{"formula": "Sn2Si4C3Ge3", "sg": "No. 6", "case": "neutral missing Ge atom (site 2 of 3), 24-atom supercell", "xc": "PBEsol", "DOS within ~0.4 eV of EF [states/eV per atom]": 0.207}
{"formula": "Hf2ZrC2", "sg": "No. 166", "xc": "HSE06", "DOS within ~0.4 eV of EF [states/eV per atom]": 0.383}